Calculated properties

At the G0W0@ωB97X-D3(BJ)//ωB97X-D3(BJ) level, gaseous Co(CO)3(NO) (name: tricarbonyl(nitrosyl)cobalt) (remark: not checked against measurements; spin-contaminated) shows a binding energy of occupied level 13, counted from the highest, with levels of like energy grouped of 17.6 eV, a binding energy of occupied level 14, counted from the highest, with levels of like energy grouped of 19.4 eV, a binding energy of occupied level 15, counted from the highest, with levels of like energy grouped of 19.7 eV, a binding energy of occupied level 16, counted from the highest, with levels of like energy grouped of 21.1 eV, a binding energy of occupied level 17, counted from the highest, with levels of like energy grouped of 22.5 eV and a binding energy of occupied level 18, counted from the highest, with levels of like energy grouped of 35.5 eV.

At the G0W0@ωB97X-D3(BJ)//ωB97X-D3(BJ) level, gaseous GeClI2 (name: chlorodiiodogermyl radical) (remark: not checked against measurements) shows a binding energy of occupied level 13, counted from the highest, with levels of like energy grouped of 16.6 eV, a binding energy of occupied level 14, counted from the highest, with levels of like energy grouped of 17.1 eV, a binding energy of occupied level 15, counted from the highest, with levels of like energy grouped of 21.4 eV, a binding energy of occupied level 16, counted from the highest, with levels of like energy grouped of 22.0 eV and a binding energy of occupied level 17, counted from the highest, with levels of like energy grouped of 25.3 eV.

At the G0W0@ωB97X-D3(BJ)//ωB97X-D3(BJ) level, gaseous CrI2 (name: chromium diiodide) (remark: not checked against measurements) shows a binding energy of occupied level 13, counted from the highest, with levels of like energy grouped of 12.6 eV and a binding energy of occupied level 14, counted from the highest, with levels of like energy grouped of 20.8 eV.

At the G0W0@ωB97X-D3(BJ)//ωB97X-D3(BJ) level, gaseous CoH(CO)2 (name: dicarbonylhydridocobalt) (remark: not checked against measurements) shows a binding energy of occupied level 13, counted from the highest, with levels of like energy grouped of 19.8 eV and a binding energy of occupied level 14, counted from the highest, with levels of like energy grouped of 35.8 eV.

According to G0W0@ωB97X-D3(BJ)//ωB97X-D3(BJ), gaseous nBuOH (name: 1-butanol) (remark: not checked against measurements) has a binding energy of occupied level 13, counted from the highest, with levels of like energy grouped of 20.8 eV, a binding energy of occupied level 14, counted from the highest, with levels of like energy grouped of 23.4 eV, a binding energy of occupied level 15, counted from the highest, with levels of like energy grouped of 25.2 eV and a binding energy of occupied level 16, counted from the highest, with levels of like energy grouped of 31.8 eV.

According to G0W0@ωB97X-D3(BJ)//ωB97X-D3(BJ), gaseous MoF5 (name: molybdenum pentafluoride) (remark: not checked against measurements) has a binding energy of occupied level 13, counted from the highest, with levels of like energy grouped of 36.9 eV, a binding energy of occupied level 14, counted from the highest, with levels of like energy grouped of 37.4 eV and a binding energy of occupied level 15, counted from the highest, with levels of like energy grouped of 38.3 eV.

At the G0W0@ωB97X-D3(BJ)//ωB97X-D3(BJ) level, gaseous Pt(PF3)4 (name: tetrakis(trifluorophosphine)platinum) (remark: not checked against measurements) shows a binding energy of occupied level 13, counted from the highest, with levels of like energy grouped of 38.5 eV and a binding energy of occupied level 14, counted from the highest, with levels of like energy grouped of 40.0 eV.

According to G0W0@ωB97X-D3(BJ)//ωB97X-D3(BJ), gaseous HfCl2(OEt) (name: dichloro(ethoxo)hafnium) (remark: not checked against measurements) has a binding energy of occupied level 13, counted from the highest, with levels of like energy grouped of 16.8 eV, a binding energy of occupied level 14, counted from the highest, with levels of like energy grouped of 20.9 eV, a binding energy of occupied level 15, counted from the highest, with levels of like energy grouped of 24.3 eV, a binding energy of occupied level 16, counted from the highest, with levels of like energy grouped of 24.5 eV and a binding energy of occupied level 17, counted from the highest, with levels of like energy grouped of 30.8 eV.

According to G0W0@ωB97X-D3(BJ)//ωB97X-D3(BJ), gaseous MnCp(CO)(SMe2) (name: carbonyl(cyclopentadienyl)(dimethyl sulfide)manganese) (remark: not checked against measurements) has a binding energy of occupied level 13, counted from the highest, with levels of like energy grouped of 12.6 eV, a binding energy of occupied level 14, counted from the highest, with levels of like energy grouped of 12.8 eV, a binding energy of occupied level 15, counted from the highest, with levels of like energy grouped of 13.4 eV, a binding energy of occupied level 16, counted from the highest, with levels of like energy grouped of 13.5 eV, a binding energy of occupied level 17, counted from the highest, with levels of like energy grouped of 13.8 eV and a binding energy of occupied level 18, counted from the highest, with levels of like energy grouped of 14.0 eV.

At the G0W0@ωB97X-D3(BJ)//ωB97X-D3(BJ) level, gaseous TaCl4(dmp) (name: tetrachloro(3-dimethylaminopropyl)tantalum) (remark: not checked against measurements) shows a binding energy of occupied level 13, counted from the highest, with levels of like energy grouped of 13.8 eV, a binding energy of occupied level 14, counted from the highest, with levels of like energy grouped of 14.1 eV, a binding energy of occupied level 15, counted from the highest, with levels of like energy grouped of 14.9 eV, a binding energy of occupied level 16, counted from the highest, with levels of like energy grouped of 15.7 eV, a binding energy of occupied level 17, counted from the highest, with levels of like energy grouped of 16.3 eV and a binding energy of occupied level 18, counted from the highest, with levels of like energy grouped of 17.3 eV.

According to G0W0@ωB97X-D3(BJ)//ωB97X-D3(BJ), gaseous Ti(C5Me5) (name: (pentamethylcyclopentadienyl)titanium) (remark: not checked against measurements; a ground state's spin is unsure) has a binding energy of occupied level 13, counted from the highest, with levels of like energy grouped of 15.5 eV, a binding energy of occupied level 14, counted from the highest, with levels of like energy grouped of 17.0 eV, a binding energy of occupied level 15, counted from the highest, with levels of like energy grouped of 20.0 eV, a binding energy of occupied level 16, counted from the highest, with levels of like energy grouped of 22.9 eV, a binding energy of occupied level 17, counted from the highest, with levels of like energy grouped of 24.3 eV and a binding energy of occupied level 18, counted from the highest, with levels of like energy grouped of 26.9 eV.

At the G0W0@ωB97X-D3(BJ)//ωB97X-D3(BJ) level, gaseous Sb(NMe2) (name: (dimethylamido)antimony) (remark: not checked against measurements; a ground state's spin is unsure) shows a binding energy of occupied level 13, counted from the highest, with levels of like energy grouped of 16.8 eV, a binding energy of occupied level 14, counted from the highest, with levels of like energy grouped of 17.4 eV, a binding energy of occupied level 15, counted from the highest, with levels of like energy grouped of 20.5 eV, a binding energy of occupied level 16, counted from the highest, with levels of like energy grouped of 23.1 eV and a binding energy of occupied level 17, counted from the highest, with levels of like energy grouped of 27.6 eV.

At the G0W0@ωB97X-D3(BJ)//ωB97X-D3(BJ) level, gaseous WSCl3 (name: trichlorosulfidotungsten) (remark: not checked against measurements) shows a binding energy of occupied level 13, counted from the highest, with levels of like energy grouped of 25.1 eV and a binding energy of occupied level 14, counted from the highest, with levels of like energy grouped of 25.6 eV.

At the G0W0@ωB97X-D3(BJ)//ωB97X-D3(BJ) level, gaseous Ru(MeCp)(dmpd) (name: (2,4-dimethylpentadienyl)(methylcyclopentadienyl)ruthenium) (remark: not checked against measurements) shows a binding energy of occupied level 13, counted from the highest, with levels of like energy grouped of 13.3 eV, a binding energy of occupied level 14, counted from the highest, with levels of like energy grouped of 13.4 eV, a binding energy of occupied level 15, counted from the highest, with levels of like energy grouped of 13.8 eV, a binding energy of occupied level 16, counted from the highest, with levels of like energy grouped of 14.4 eV, a binding energy of occupied level 17, counted from the highest, with levels of like energy grouped of 14.7 eV and a binding energy of occupied level 18, counted from the highest, with levels of like energy grouped of 15.0 eV.

According to G0W0@ωB97X-D3(BJ)//ωB97X-D3(BJ), gaseous Fe(OH) (name: hydroxoiron) (remark: not checked against measurements; a ground state's spin is unsure) has a binding energy of occupied level 13, counted from the highest, with levels of like energy grouped of 29.7 eV.

At the G0W0@ωB97X-D3(BJ)//ωB97X-D3(BJ) level, gaseous Co(acac)(CO) (name: (acetylacetonato)(carbonyl)cobalt) (remark: not checked against measurements) shows a binding energy of occupied level 13, counted from the highest, with levels of like energy grouped of 11.0 eV, a binding energy of occupied level 14, counted from the highest, with levels of like energy grouped of 11.1 eV, a binding energy of occupied level 15, counted from the highest, with levels of like energy grouped of 12.3 eV, a binding energy of occupied level 16, counted from the highest, with levels of like energy grouped of 12.4 eV, a binding energy of occupied level 17, counted from the highest, with levels of like energy grouped of 13.0 eV and a binding energy of occupied level 18, counted from the highest, with levels of like energy grouped of 13.6 eV.

At the G0W0@ωB97X-D3(BJ)//ωB97X-D3(BJ) level, gaseous TeOBr (name: bromooxotellurium) (remark: not checked against measurements) shows a binding energy of occupied level 13, counted from the highest, with levels of like energy grouped of 19.9 eV, a binding energy of occupied level 14, counted from the highest, with levels of like energy grouped of 24.7 eV, a binding energy of occupied level 15, counted from the highest, with levels of like energy grouped of 28.5 eV and a binding energy of occupied level 16, counted from the highest, with levels of like energy grouped of 29.4 eV.

At the G0W0@ωB97X-D3(BJ)//ωB97X-D3(BJ) level, gaseous RuF(CO)3 (name: tricarbonylfluororuthenium) (remark: not checked against measurements) shows a binding energy of occupied level 13, counted from the highest, with levels of like energy grouped of 20.1 eV, a binding energy of occupied level 14, counted from the highest, with levels of like energy grouped of 32.9 eV, a binding energy of occupied level 15, counted from the highest, with levels of like energy grouped of 34.9 eV and a binding energy of occupied level 16, counted from the highest, with levels of like energy grouped of 36.1 eV.

At the G0W0@ωB97X-D3(BJ)//ωB97X-D3(BJ) level, gaseous MoH2Cl2 (name: dichlorodihydridomolybdenum) (remark: not checked against measurements) shows a binding energy of occupied level 13, counted from the highest, with levels of like energy grouped of 13.7 eV, a binding energy of occupied level 14, counted from the highest, with levels of like energy grouped of 14.0 eV and a binding energy of occupied level 15, counted from the highest, with levels of like energy grouped of 25.0 eV.

According to G0W0@ωB97X-D3(BJ)//ωB97X-D3(BJ), gaseous Sc(MeCp)2 (name: bis(methylcyclopentadienyl)scandium) (remark: not checked against measurements) has a binding energy of occupied level 13, counted from the highest, with levels of like energy grouped of 16.4 eV, a binding energy of occupied level 14, counted from the highest, with levels of like energy grouped of 17.3 eV, a binding energy of occupied level 15, counted from the highest, with levels of like energy grouped of 17.7 eV, a binding energy of occupied level 16, counted from the highest, with levels of like energy grouped of 21.1 eV, a binding energy of occupied level 17, counted from the highest, with levels of like energy grouped of 22.0 eV and a binding energy of occupied level 18, counted from the highest, with levels of like energy grouped of 23.6 eV.

At the G0W0@ωB97X-D3(BJ)//ωB97X-D3(BJ) level, gaseous ZrCl4(thf) (name: tetrachloro(tetrahydrofuran)zirconium) (remark: not checked against measurements) shows a binding energy of occupied level 13, counted from the highest, with levels of like energy grouped of 14.3 eV, a binding energy of occupied level 14, counted from the highest, with levels of like energy grouped of 15.4 eV, a binding energy of occupied level 15, counted from the highest, with levels of like energy grouped of 16.1 eV, a binding energy of occupied level 16, counted from the highest, with levels of like energy grouped of 16.2 eV, a binding energy of occupied level 17, counted from the highest, with levels of like energy grouped of 18.2 eV and a binding energy of occupied level 18, counted from the highest, with levels of like energy grouped of 20.9 eV.

According to G0W0@ωB97X-D3(BJ)//ωB97X-D3(BJ), gaseous MoCpCl2 (name: dichloro(cyclopentadienyl)molybdenum) (remark: not checked against measurements) has a binding energy of occupied level 13, counted from the highest, with levels of like energy grouped of 12.0 eV, a binding energy of occupied level 14, counted from the highest, with levels of like energy grouped of 12.4 eV, a binding energy of occupied level 15, counted from the highest, with levels of like energy grouped of 14.5 eV, a binding energy of occupied level 16, counted from the highest, with levels of like energy grouped of 14.6 eV, a binding energy of occupied level 17, counted from the highest, with levels of like energy grouped of 15.2 eV and a binding energy of occupied level 18, counted from the highest, with levels of like energy grouped of 18.8 eV.

At the G0W0@ωB97X-D3(BJ)//ωB97X-D3(BJ) level, gaseous MoCl(NH2) (name: amidochloromolybdenum) (remark: not checked against measurements) shows a binding energy of occupied level 13, counted from the highest, with levels of like energy grouped of 16.7 eV, a binding energy of occupied level 14, counted from the highest, with levels of like energy grouped of 23.6 eV and a binding energy of occupied level 15, counted from the highest, with levels of like energy grouped of 26.4 eV.

At the G0W0@ωB97X-D3(BJ)//ωB97X-D3(BJ) level, gaseous YCp2(SH) (name: bis(cyclopentadienyl)(sulfanyl)yttrium) (remark: not checked against measurements) shows a binding energy of occupied level 13, counted from the highest, with levels of like energy grouped of 20.5 eV, a binding energy of occupied level 14, counted from the highest, with levels of like energy grouped of 22.6 eV, a binding energy of occupied level 15, counted from the highest, with levels of like energy grouped of 26.8 eV and a binding energy of occupied level 16, counted from the highest, with levels of like energy grouped of 31.8 eV.